First-principles data

| Crystal | System | Method | Remark | Isotropic ⁷⁵As hyperfine coupling a [MHz] | Axial ⁷⁵As hyperfine coupling b (A∥ = a + 2b) [MHz] |
|---|---|---|---|---|---|
| ZB gallium monoarsenide | complex formed by gallium on the arsenic site and carbon incorporated on the arsenic sublattice ($\mathrm{Ga_{As}}$–$\mathrm{C_{As}}$), charge 0, spin 1/2, about Cs symmetry, nucleus: As with 4 Ga at 2.46 to 2.48 Å, 3.79 Å from the atom with the most spin, mean of 2 alike | HSE06 hybrid DFT | probably depends on the cell's size; the isotropic part lacks core polarization; in a test radical the isotropic part was over 25% off the all-electron value | 20.8 | 11.0 |